r²SCAN predicts that Ba2EuNbO6 [C2/m, No. 12] has a magnetic moment per atom of 0.60 μ_B/atom.

r2SCAN+D4 predicts that Bi8S3 [R-3m, No. 166] has a magnetic moment per atom of 0.00 μ_B/atom.

r²SCAN predicts that YNiIn [P-62m, No. 189] has a magnetic moment per atom of 0.00 μ_B/atom.

r2SCAN+rVV10 gives AlTe [P63/mmc, No. 194] a magnetic moment per atom of 0.00 μ_B/atom.

r2SCAN+rVV10 gives InSbSe2 [R-3m, No. 166] a magnetic moment per atom of 0.00 μ_B/atom.

r²SCAN predicts that Ca4Ni3In16 [Pmm2, No. 25] has a magnetic moment per atom of 0.00 μ_B/atom.

r²SCAN gives CaGa2N2 [R-3m, No. 166] a magnetic moment per atom of 0.00 μ_B/atom.

HSE predicts that Cu2CdSiTe2S2 [Fmm2, No. 42] has a magnetic moment per atom of 0.00 μ_B/atom.